trigonal IrZrYO6 (P-31c) | DFT (r2SCAN) | electric field gradient V_zz at O: 9.12 ×10²¹ V/m² | asymmetry parameter of the electric field gradient at O: 0.34 | O quadrupolar coupling magnitude: 5.65 MHz | position of the highest-frequency peak in the oxygen NQR spectrum: 1.66 MHz
Na2Ce3Br8 (P1) | r2SCAN+U | ΔE_f: -1.94 eV per atom
cubic IrMoNbHf (F-43m) | DFT (r2SCAN) | absorption cross section per particle volume (C_abs/V) for a small sphere immersed in water, 400 to 700 nm: 7.1 μm²/μm³ | absorption cross section per particle volume (C_abs/V) for a small sphere immersed in water, 700 to 1350 nm: 3.0 μm²/μm³
monoclinic YGeS3 (P2_1/c) | DFT (r2SCAN) | average Bader charge of Y: 2.07 e | average Bader charge of Ge: 1.05 e | average Bader charge of S: -1.04 e
monoclinic Sc2La3Se7 (C2/m) | r2SCAN+rVV10 | 450 nm reflectance: 31 % | 550 nm reflectance: 25 % | 633 nm reflectance: 22 % | 650 nm reflectance: 22 %
monoclinic Fe2As3Se (Pm) | DFT (r2SCAN) | bulk modulus B_0: 111 GPa
monoclinic FePrGe2O7 (P2_1/c) | r2SCAN+U shifted to the HSE06 gap (remark: 4f levels left out) | optical absorption edge at 1 μm⁻¹ (direct transitions only): 4.05 eV | calculated absorption onset relative to the band gap: 0.00 eV | optical absorption edge at 10 μm⁻¹ (direct transitions only): 4.52 eV | direct absorption coefficient at 589 nm: 0.00 per μm | ideal solar cell efficiency for a 0.5 μm thick absorber with direct absorption only: 0.0 %
CsLiTlBr3 (P21/m) | r2SCAN+rVV10 | electron effective mass for density of states calculations: 0.93 m_0 | N_C (300 K): 2.2e+19 cm^-3 | energy separation to the next conduction band: 0.49 eV | hole mass: 5.5 m_0 | m_h* (DOS): 6.8 m_0 | effective valence band density of states (300 K): 4.4e+20 cm^-3
triclinic Mn3OF5 (P1) | r2SCAN+U | average volume per atom: 12.3 Å³/atom
monoclinic Fe2Nd2Si2C (C2/m) | DFT (r2SCAN) | Nd 5d contribution to N(E_F) in states per eV per Nd atom: 0.31 | Fe 3d contribution to N(E_F) in states per eV per Fe atom: 0.47 | Si 3p contribution to N(E_F) in states per eV per Si atom: 0.13 | C 2p contribution to N(E_F) in states per eV per C atom: 0.058
monoclinic TcMnO4Cl (C2/m) | hybrid DFT (HSE06) | calculated smallest direct gap: 2.42 eV
monoclinic IrNaCl6 (C2/c) | r2SCAN+rVV10 | ΔE_f: -0.97 eV per atom
cubic SnIrRhMg (F-43m) | DFT (r2SCAN) | Rh 4d contribution to N(E_F) in states per eV per Rh atom: 0.76 | Ir 5d contribution to N(E_F) in states per eV per Ir atom: 0.51 | Sn 5s contribution to N(E_F) in states per eV per Sn atom: 0.024 | Sn 5p contribution to N(E_F) in states per eV per Sn atom: 0.24
monoclinic In2SrBa2As4 (C2/m) | r2SCAN+rVV10 | effective mass of electrons along the crystallographic b axis: 0.13 m_0 | electron mass 17° off the ab-plane normal: 0.50 m_0 | electron effective mass at 17° from the a axis: 1.4 m_0
orthorhombic PuCsSbO6 (Imma) | DFT (r2SCAN) | ΔE_f: -2.16 eV per atom
PtAsO4 (I41md) | DFT (r2SCAN) | average Bader charge of Pt: 1.59 e | average Bader charge of As: 2.43 e | average Bader charge of O: -1.00 e
triclinic C14H15AlBCl4NO2 (P-1) | hybrid DFT (HSE06) | calculated smallest direct gap: 4.08 eV | calculated energy gap including spin-orbit interaction: 4.01 eV
monoclinic NbSnF6 (C2/m) | DFT (r2SCAN) | average atomic basin volume of tin from Bader analysis: 20.9 Å3 | average atomic basin volume of niobium from Bader analysis: 10.7 Å3 | average atomic basin volume of fluorine from Bader analysis: 17.3 Å3
monoclinic Bi2Y2O (C2/m) | r2SCAN+rVV10 | nearest-neighbour bond length d(Y–O): 2.19 Å | NN Bi–Bi separation: 3.12 Å
triclinic V2P3O12 (P-1) | r2SCAN+U | energy above the convex hull: 25 meV per atom | D_calc: 2.99 g/cm^3
Hf9Re4B (P63/mmc) | DFT (r2SCAN) | number of electrons in occupied 5d states per Hf atom: 3.0 | band center ε_5d − E_F of occupied Hf states: -2.10 eV | number of electrons in occupied 5d states per Re atom: 5.9 | band center ε_5d − E_F of occupied Re states: -2.83 eV | number of electrons in occupied 2p states per B atom: 2.8 | band center ε_2p − E_F of occupied B states: -2.49 eV
hexagonal In3Rh2Nb3 (P-62m) | DFT (r2SCAN) | hyperbolic bandwidth: 0.00 eV | mean interband ε″ (800–2500 nm): 52
tetragonal Pt4Pd4Nb (I4/mmm) | DFT (r2SCAN) | ΔE_f: -0.38 eV per atom
monoclinic Bi3PdCa3 (C2/m) | hybrid DFT (HSE06) | calculated energy gap including spin-orbit interaction: 0.00 eV